cubic Al$_{4}$PAs$_{3}$ (P-43m) by PBEsol -> a-axis lattice constant 5.627 angstrom, density ρ 3.389 g/cc, mean nearest-neighbor separation 2.415 angstrom, shortest Al nearest-neighbour distance 2.393 angstrom, maximum first-shell bond length around aluminum 2.451 angstrom